Calculated properties

When tetragonal MgHgSe2 (magnesium mercury selenide) (P-4m2, #115) (+3.6% biaxial strain in the (001) plane, other dimensions held) is calculated with r²SCAN, the mean distance to the closest neighbouring atom is 2.665 Å, the shortest bond length from Se to its first coordination sphere is 2.640 Å and the maximum first-shell Se–neighbour separation r_max is 2.740 Å.
When tetragonal yttrium orthoniobate (I4_1/amd, #141) (+1.5% shear strain between [100] and [001]) is calculated with r²SCAN, the mean distance to the closest neighbouring atom is 1.914 Å, the shortest bond length from O to its first coordination sphere is 1.837 Å and the maximum first-shell O–neighbour separation r_max is 1.848 Å.
When rhombohedral Y2Sc2AlN5 (yttrium scandium aluminum nitride) (R3m, #160) (+2% uniaxial strain along [1-100], other dimensions held) is calculated with HSE, the mean distance to the closest neighbouring atom is 2.274 Å, the shortest bond length from Sc to its first coordination sphere is 2.268 Å and the maximum first-shell Sc–neighbour separation r_max is 2.311 Å.
When tetragonal intermetallic Zr2AlIn (I4/mmm, #139) (on the lattice of Zr2ZnIn) is calculated with r²SCAN, the mean distance to the closest neighbouring atom is 3.036 Å and the average distance from the Al site to its 12 nearest neighbors is 3.058 Å.
When wurtzite magnesium telluride (P6_3mc, #186) (+1.5% biaxial strain in the (0001) plane, other dimensions held) is calculated with r²SCAN, the mean distance to the closest neighbouring atom is 2.823 Å, the shortest bond length from Te to its first coordination sphere is 2.823 Å and the maximum first-shell Te–neighbour separation r_max is 2.828 Å.
We ran r²SCAN on Sc4GaAs5 (Imm2) (on the lattice of In4GaAs5) and found that its mean distance to the closest neighbouring atom is 2.573 Å and its average distance from the Sc site to its 4 nearest neighbors is 2.634 Å.
When orthorhombic intermetallic Ir6Zn3Al2Ga (Immm, #71) (+1.2% shear strain between [001] and [010]) is calculated with r²SCAN, the mean distance to the closest neighbouring atom is 2.578 Å, the shortest bond length from Zn to its first coordination sphere is 2.571 Å and the maximum first-shell Zn–neighbour separation r_max is 2.626 Å.
We ran r²SCAN on In3Se2S2 (C2/m) (-4.5% biaxial strain in the (001) plane, other dimensions held) and found that its mean distance to the closest neighbouring atom is 2.648 Å, its shortest bond length from In to its first coordination sphere is 2.639 Å and its maximum first-shell In–neighbour separation r_max is 2.788 Å.
We ran r²SCAN on Bi2GeS (I-42d) (on the lattice of Tl2GeS) and found that its mean distance to the closest neighbouring atom is 2.692 Å and its average distance from the Bi site to its 4 nearest neighbors is 2.702 Å.
We ran r²SCAN on tetragonal CsRbGeBr4 (I4mm, #107) (+2% biaxial strain in the (110) plane, other dimensions held) and found that its mean distance to the closest neighbouring atom is 3.032 Å, its shortest bond length from Br to its first coordination sphere is 2.717 Å and its maximum first-shell Br–neighbour separation r_max is 2.982 Å.
We ran r2SCAN+rVV10 on orthorhombic iron metagermanate (Pmma, #51) and found that its mean distance to the closest neighbouring atom is 1.813 Å, its b lattice parameter is 3.038 Å and its average distance from the Fe site to its 4 nearest neighbors is 2.007 Å.
We ran r²SCAN on hexagonal Nb2BSb (P6_3/mmc, #194) (on the lattice of Nb2BAs) and found that its mean distance to the closest neighbouring atom is 2.367 Å and its average distance from the Sb site to its 6 nearest neighbors is 2.718 Å.
We ran r²SCAN on trigonal CdZn4Te5 (cadmium zinc telluride) (P3m1, #156) (+2% biaxial strain in the (0001) plane, other dimensions held) and found that its mean distance to the closest neighbouring atom is 2.690 Å, its shortest bond length from Cd to its first coordination sphere is 2.806 Å and its maximum first-shell Cd–neighbour separation r_max is 2.846 Å.
When KAuSe2O8 (P-1) (on the lattice of RbAuSe2O8) is calculated with r²SCAN, the mean distance to the closest neighbouring atom is 1.782 Å and the average distance from the K site to its 12 nearest neighbors is 3.151 Å.
When trigonal Mo2CrS2Se4 (P3m1, #156) (-3% biaxial strain in the (0001) plane, other dimensions held) is calculated with r2SCAN+rVV10 (remark: not the ground state; doubtful), the mean distance to the closest neighbouring atom is 2.431 Å, the shortest bond length from Mo to its first coordination sphere is 2.494 Å and the maximum first-shell Mo–neighbour separation r_max is 2.495 Å.
We ran r²SCAN on trigonal Sr2MgS3 (strontium magnesium sulfide) (P-3m1, #164) (on the lattice of Ca2MgS3) and found that its mean distance to the closest neighbouring atom is 2.733 Å and its average distance from the Sr site to its 6 nearest neighbors is 2.855 Å.
We ran r²SCAN on BaCaIn2AsP (C2/m) (on the lattice of BaCaAg2AsP) and found that its mean distance to the closest neighbouring atom is 2.806 Å and its average distance from the In site to its 3 nearest neighbors is 2.753 Å.
We ran r²SCAN on tetragonal intermetallic Y2TiRh3 (P4/mmm, #123) (on the lattice of Sc2TiRh3) and found that its mean distance to the closest neighbouring atom is 2.705 Å and its average distance from the Y site to its 14 nearest neighbors is 2.978 Å.
When tetragonal TiNbMoSi5 (titanium niobium molybdenum silicide) (P4/mmm, #123) (on the lattice of TiNbMoAl5) is calculated with r²SCAN, the mean distance to the closest neighbouring atom is 2.769 Å and the average distance from the Si site to its 12 nearest neighbors is 2.823 Å.
We ran r²SCAN on Cu3Au-type Pt3Sn (+1% biaxial strain in the (111) plane, other dimensions held) and found that its mean distance to the closest neighbouring atom is 2.856 Å, its shortest bond length from Pt to its first coordination sphere is 2.856 Å and its maximum first-shell Pt–neighbour separation r_max is 2.875 Å.
When orthorhombic LuCoC2 (lutetium cobalt carbide) (Amm2, #38) (+0.75% shear strain between [001] and [010]) is calculated with r²SCAN, the mean distance to the closest neighbouring atom is 1.803 Å, the shortest bond length from C to its first coordination sphere is 1.376 Å and the maximum first-shell C–neighbour separation r_max is 1.376 Å.
When In3AsS2 (Immm) (on the lattice of Sc3AsS2) is calculated with r²SCAN, the mean distance to the closest neighbouring atom is 2.629 Å and the average distance from the In site to its 6 nearest neighbors is 2.652 Å.
When monoclinic MoGeO2 (C2/m, #12) (-3% biaxial strain in the (010) plane, other dimensions held) is calculated with r²SCAN, the mean distance to the closest neighbouring atom is 2.029 Å, the shortest bond length from Mo to its first coordination sphere is 2.083 Å and the maximum first-shell Mo–neighbour separation r_max is 2.087 Å.
We ran GGA-PBEsol on tetragonal In2SbTe (P4/mmm, #123) (on the lattice of Sc2SbTe) and found that its mean distance to the closest neighbouring atom is 2.899 Å and its average distance from the In site to its 6 nearest neighbors is 2.902 Å.